Computed values

Calculations on thermal ALD of NiAl on Al/Ni-terminated NiAl(110) from Ni(acac)2, then AlH3(N(CH3)3) (doses: 10 Pa for 2 s then 100 Pa for 10 s, with 5 s purges, acac: acetylacetonate) with a mean-field microkinetic model on optB88-vdW//rev-vdW-DF2 (worse than guessing on published processes) (remark: this model missed its lab check; the model has no sink for the precursor's carbon, so any that stays limits growth; saturation is unsure, as dense layers rebuild the surface; the cycles deposit an excess of the co-reactant's metal, off the film's composition, with solid Al2O3 favoured; the co-reactant alone keeps depositing its own metal) yield a net Al growth per cycle at 400 °C of 1.1e+07 atoms/nm² and a net Ni growth per cycle at 400 °C of 1.5 atoms/nm².
Calculations on thermal ALD of Al3Sc on Al/Sc-terminated Al3Sc(111) from Sc(acac)3, then Al(N(CH3)2)3, then H2 (doses: 10 Pa for 2 s then 100 Pa for 10 s then 100 Pa for 10 s, with 5 s purges, acac: acetylacetonate) with a mean-field microkinetic model on r2SCAN+rVV10//rev-vdW-DF2 (worse than guessing on published processes) (remark: this model missed its lab check; the model has no sink for the precursor's carbon, so any that stays limits growth; saturation is unsure, as dense layers rebuild the surface; no growth of Al3Sc, with solid Sc2O3 favoured; that may be false, as this functional puts deposition too far uphill) yield a net Al growth per cycle at 100 °C of 0.00 atoms/nm² and a net Sc growth per cycle at 100 °C of 0.00 atoms/nm².
With a mean-field microkinetic model on rev-vdW-DF2 (worse than guessing on published processes), we obtain for thermal ALD of CoAl on Al/Co-terminated CoAl(110) from Co(iPr-amd)2, then AlH3(N(CH3)3) (doses: 10 Pa for 2 s then 100 Pa for 10 s, with 5 s purges, iPr-amd: N,N'-diisopropylacetamidinate) (remark: this model missed its lab check; the precursor already loosens a ligand as it lands; the model has no sink for the precursor's carbon, so any that stays limits growth; the cycles deposit an excess of the co-reactant's metal, with solid AlN favoured; the co-reactant alone keeps depositing its own metal) a net Al growth per cycle at 100 °C of 1.1e+06 atoms/nm², a net Co growth per cycle at 100 °C of 0.00 atoms/nm², a net Al growth per cycle at 200 °C of 82000 atoms/nm², a net Co growth per cycle at 200 °C of 0.00 atoms/nm², a net Al growth per cycle at 300 °C of 2e+06 atoms/nm² and a net Co growth per cycle at 300 °C of 0.024 atoms/nm².
With a mean-field microkinetic model on optB88-vdW//rev-vdW-DF2 (worse than guessing on published processes), we obtain for thermally driven ALD of RuAl on (100)-oriented, Al-terminated RuAl with RuF5 pulsed first, Al(N(CH3)2)3 second and H2 third (doses: 10 Pa for 2 s then 100 Pa for 10 s then 100 Pa for 10 s, with 5 s purges) (remark: this model missed its lab check; saturation is unsure, as dense layers rebuild the surface; no growth of RuAl, with solid AlF3 favoured; that may be false, as this functional puts deposition too far uphill) a net Al growth per cycle at 100 °C of 0.00 atoms/nm², a net Ru growth per cycle at 100 °C of 0.00 atoms/nm², a net Al growth per cycle at 200 °C of 0.00 atoms/nm² and a net Ru growth per cycle at 200 °C of 0.00 atoms/nm².
With a mean-field microkinetic model on RPBE//rev-vdW-DF2 (worse than guessing on published processes), we obtain for RhAl growth by thermal ALD (Rh(CH2CHCH2)3 → Al(CH3CH(CH2)CH3)3) on RhAl(110) with Al/Rh termination (doses: 10 Pa for 2 s then 100 Pa for 10 s, with 5 s purges) (remark: this model missed its lab check; the model has no sink for the precursor's carbon, so any that stays limits growth; no growth of RhAl; that may be false, as this functional puts deposition too far uphill) a net Al growth per cycle at 100 °C of 0.00 atoms/nm², a net Rh growth per cycle at 100 °C of 0.00 atoms/nm², a net Al growth per cycle at 200 °C of 0.00 atoms/nm², a net Rh growth per cycle at 200 °C of 0.00 atoms/nm², a net Al growth per cycle at 300 °C of 0.00 atoms/nm² and a net Rh growth per cycle at 300 °C of 0.00 atoms/nm².
Calculations on thermal ALD of Al3Ta on Al-terminated Al3Ta(110) from Ta(N(CH3)2)5, then Al(CH3CH(CH2)CH3)3 (doses: 10 Pa for 2 s then 100 Pa for 10 s, with 5 s purges) with a mean-field microkinetic model on r2SCAN+rVV10//rev-vdW-DF2 (worse than guessing on published processes) (remark: this model missed its lab check; the model has no sink for the precursor's carbon, so any that stays limits growth; saturation is unsure, as dense layers rebuild the surface; the cycles deposit an excess of the co-reactant's metal, off the film's composition; the co-reactant alone keeps depositing its own metal) yield a net Al growth per cycle at 300 °C of 270000 atoms/nm² and a net Ta growth per cycle at 300 °C of 0.20 atoms/nm².
Calculations on thermal ALD of CuAl2 on Al-terminated θ-CuAl2(001) from Cu(acac)2, then Al(CH3)3, then H2 (doses: 10 Pa for 2 s then 100 Pa for 10 s then 100 Pa for 10 s, with 5 s purges, acac: acetylacetonate) with a mean-field microkinetic model on optB88-vdW//rev-vdW-DF2 (worse than guessing on published processes) (remark: this model missed its lab check; the precursor already loosens a ligand as it lands; the model has no sink for the precursor's carbon, so any that stays limits growth; saturation is unsure, as dense layers rebuild the surface; no growth of CuAl2, with solid Al2O3 favoured; that may be false, as this functional puts deposition too far uphill; not yet steady) yield a net Al growth per cycle at 100 °C of -0.013 atoms/nm², a net Cu growth per cycle at 100 °C of 0.00 atoms/nm², a net Al growth per cycle at 300 °C of 0.0063 atoms/nm² and a net Cu growth per cycle at 300 °C of 0.00 atoms/nm².
With a mean-field microkinetic model on rev-vdW-DF2 (worse than guessing on published processes), we obtain for thermal ALD of IrAl on Al/Ir-terminated IrAl(110) from IrCp(CO)2, then Al(C2H5)3 (doses: 10 Pa for 2 s then 100 Pa for 10 s, with 5 s purges) (remark: this model missed its lab check; the model has no sink for the precursor's carbon, so any that stays limits growth; no growth of IrAl, with solid C favoured; that may be false, as this functional puts deposition too far uphill; not yet steady) a net Al growth per cycle at 100 °C of 0.00 atoms/nm², a net Ir growth per cycle at 100 °C of 0.014 atoms/nm², a net Al growth per cycle at 200 °C of 0.026 atoms/nm², a net Ir growth per cycle at 200 °C of 0.00 atoms/nm², a net Al growth per cycle at 300 °C of 0.0056 atoms/nm² and a net Ir growth per cycle at 300 °C of 0.00 atoms/nm².
Calculations on thermal ALD of TiAl on Al-terminated γ-TiAl(110) from Ti(N(CH3)2)4, then Al(CH3)3 (doses: 10 Pa for 2 s then 100 Pa for 10 s, with 5 s purges) with a mean-field microkinetic model on r2SCAN+rVV10//rev-vdW-DF2 (worse than guessing on published processes) (remark: this model missed its lab check; the model has no sink for the precursor's carbon, so any that stays limits growth; saturation is unsure, as dense layers rebuild the surface; the slab's lower magnetic state isn't used; no growth of TiAl, with solid C favoured; that may be false, as this functional puts deposition too far uphill; not yet steady) yield a net Al growth per cycle at 300 °C of 0.19 atoms/nm² and a net Ti growth per cycle at 300 °C of 0.00 atoms/nm².
With a mean-field microkinetic model on optB88-vdW//rev-vdW-DF2 (worse than guessing on published processes), we obtain for thermal ALD of Al3Ti on Al-terminated Al3Ti(110) from TiCpCl3, then AlH3(N(CH3)3) (doses: 10 Pa for 2 s then 100 Pa for 10 s, with 5 s purges) (remark: this model missed its lab check; the model has no sink for the precursor's carbon, so any that stays limits growth; the cycles deposit an excess of the co-reactant's metal, with solid Al4C3 favoured; the co-reactant alone keeps depositing its own metal) a net Al growth per cycle at 100 °C of 160000 atoms/nm², a net Ti growth per cycle at 100 °C of 0.00 atoms/nm², a net Al growth per cycle at 400 °C of 1.1e+07 atoms/nm² and a net Ti growth per cycle at 400 °C of 0.037 atoms/nm².